GGA-PBEsol predicts that a neutral V_Nb center (site 3 of 5) in Nb₁₄FePt (P4/mmm) (32 atoms/cell) has a density of states within about 0.4 eV of the Fermi level of 0.854 states/eV per atom.
r²SCAN predicts that GdScO₃ (P2₁/m) has a theoretical band gap of 4.16 eV.
HSEsol predicts that the (100) surface of MnAuAg (I4mm) (5.0 Å thick film) has a density of states within about 0.2 eV of the Fermi level of 0.316 states/eV per atom, a spin polarisation near the Fermi level of -23.18 % and a largest spin moment on one atom of 4.586 μB.
HSE predicts that TaFe₂Pt (I4̄m2) has a density of states within about 0.2 eV of the Fermi level of 0.355 states/eV per atom, a spin polarisation near the Fermi level of -35.30 % and a largest spin moment on one atom of 2.941 μB.
PBEsol+DMFT predicts that Li2FeBr4 (Cmmm) has a largest lasting moment of a d shell in the paramagnet of 3.881 μB and a largest instantaneous moment of a d shell of 3.897 μB.
r²SCAN predicts that Mn substituting for Si in Nb5Si3 (P63/mcm) (1 in 12) has a density of states within about 0.4 eV of the Fermi level of 0.668 states/eV per atom.
LDA gives Bi substituting for Te (site 2 of 2) in W2S2SeTe (P3m1) (1 in 6) a theoretical gap between filled and empty levels of 0.000 eV.
vdW-DF2 predicts that a Sc_Cu center in Cu₂Al₃ (P3̄m1) (site fraction 1/18) (remark: doubtful: it includes the strain energy of another functional's geometry) has a substitution energy of 0.78 eV.
HSE gives a neutral Inᵢ center in Y₃Rh₄In₇ (P1̄) (28 atoms/cell) a density of states within about 0.4 eV of the Fermi level of 0.395 states/eV per atom.
r²SCAN gives SnNi2S3 (P-3m1) (remark: doubtful) an energy of formation of -0.45 eV/atom.
HSE gives ThSi2-type YSi₂ a density of states within about 0.4 eV of the Fermi level of 0.331 states/eV per atom.
LDA gives CuGe₄ (P3₁21) a density of states within about 0.4 eV of the Fermi level of 0.407 states/eV per atom.
LDA gives a neutral Niᵢ center in Pt₃NiAl₅ (P3m1) (relative to the pure elements, supercell of 36 atoms) (remark: doubtful: it includes the strain energy of another functional's geometry) a defect formation energy of -1.25 eV.
AM05 predicts that Rh₄As₄Te₃Se (R3) (remark: doubtful: it includes the strain energy of another functional's geometry) has an energy of formation of -0.50 eV/atom.
r²SCAN predicts that a neutral Pt_Rh center in Ta₅RhPt₄ (P4/mmm) (relative to the pure elements, supercell of 40 atoms) has a defect formation energy of -0.53 eV.
HSE predicts that the (112̄0) surface of CaHfO₃ (R3̄) (11.0 Å thick film) has a theoretical smallest direct gap of 5.311 eV.